First-principles data

When an ordered monolayer of the alkyne C20H38 (R-C≡CH → RCC* + ½ H2, R = octadecyl) on bare Cu(111) surface (5.21 molecules/nm², 2 per cell) is calculated with optB88-vdW on rev-vdW-DF2 geometries (remark: not checked against measurements; noisy by about 0.05 eV), the surface work function prior to functionalisation is 5.11 eV. We ran rev-vdW-DF2 on an ordered monolayer of the carboxylic acid C13H23F3O2 (R-COOH → RCOO* + ½ H2, R = 12,12,12-trifluorododecyl) on bare Mo(110) surface (4.77 molecules/nm², 1 per cell) (remark: not checked against measurements) and found that its surface work function prior to functionalisation is 4.83 eV.